Ag2Bi2SeS3 [Imm2] by DFT (r2SCAN) -> density 7.22 g/cm^3
hexagonal barium zinc orthosilicate (BaZnSiO$_{4}$) [#173] by DFT (r2SCAN) -> density 4.70 g/cm^3
monoclinic CuFe$_{2}$Cl$_{8}$ [#12] by r2SCAN+U+rVV10 -> density 2.81 g/cm^3
tetragonal Sr$_{2}$Au$_{3}$Ga$_{4}$Ge [#115] by DFT (r2SCAN) -> density 8.69 g/cm^3
tetragonal BWO (Bi$_{2}$WO$_{6}$) [#136] by DFT (r2SCAN) -> density 8.83 g/cm^3; vs lab value: Bi2WO6 (Pca21): density 9.5 g/cm³
cubic Ba$_{21}$Ge$_{2}$O$_{5}$ [#227] by DFT (r2SCAN) -> density 4.33 g/cm^3
La3ZnN [R-3c] by r2SCAN+rVV10 -> density 6.46 g/cm^3
monoclinic K$_{2}$WO$_{3}$S [#12] by DFT (r2SCAN) (remark: elastically unstable) -> density 3.95 g/cm^3
trigonal SrPdRuO$_{6}$ [#149] by DFT (r2SCAN) -> density 5.24 g/cm^3
orthorhombic LaCo$_{4}$Al [#65] by DFT (r2SCAN) -> density 7.17 g/cm^3
tetragonal La$_{2}$Ni$_{4}$InSn$_{3}$ [#115] by DFT (r2SCAN) -> density 8.03 g/cm^3
K3LuSi2O7 [P63/mmc] by DFT (r2SCAN) -> density 3.86 g/cm^3